Computed values

Calculations on ZrPd6Bi (space group P4/mmm) with r2SCAN meta-GGA yield an elastic constant C11 of 222 GPa, an elastic constant C12 of 131 GPa, an elastic constant C13 of 123 GPa, an elastic constant C33 of 212 GPa, an elastic constant C44 of 59.6 GPa and an elastic constant C66 of 76.1 GPa.